At the r²SCAN ΔSCF on r²SCAN+rVV10 geometries level, a C atom (in C6H6N; bonded to 2 C and N) of the adsorbed product of the step OH* + aniline → NHPh* + H2O on amorphous SiO2 bearing 4.1 OH groups per square nanometer (coverage 0.69 per nm²) (remark: not checked against measurements; one small patch, and a learned potential made the glass; the surface is metastable, as it has a lower form; the product may have lower forms) shows a core-level C 1s binding-energy shift (relative to C bonded to N and 2 C in gaseous aniline) of 0.00 eV, an initial-state part of the C 1s shift (relative to C bonded to N and 2 C in gaseous aniline) of 0.80 eV and a final-state (screening) part of the C 1s shift (relative to C bonded to N and 2 C in gaseous aniline) of -0.80 eV.